When a vacancy of Ga in beta-Ga2O3 [C2/m] (on the Ga site with 4 O neighbours at a mean 1.84 Å, net spin 1 μB at charge 0 and 2 μB at charge -1, in a metastable form at charge 0) is calculated with HISS (remark: one charge is never the lowest (negative U); may be a broken-symmetry spin state; the host also self-traps holes; from an extrapolated curve; such barriers missed their lab check, and real ones can be far lower), the ΔE_b for hole capture, q = -1 (classical, from potential energy curves along the configuration coordinate) is 0.03 eV.